Task: estimate the DFT-PBEsol result for La<sub>3</sub>Sn<sub>4</sub> (Cmcm) (relaxed using the r2SCAN functional, a the shortest axis and c the longest).
Answer: Sharvin conductance per unit area through the (111) plane 0.214 ×10¹⁵ S/m²